{"formula": "MoNbO2F4", "sg": "C2/m", "xc": "r2SCAN+U", "volume [Å³ per atom]": 16.2}